amorphous ZrF4, reaction Zr* + F* + HBr(g) → ZrBr* + HF(g) at a top Zr atom (originally bonded to 6 F), 1.39 nm² cell by r2SCAN+rVV10 (remark: not checked against measurements; one site of one small amorphous model) => reaction energy of the ligand's uptake 0.24 eV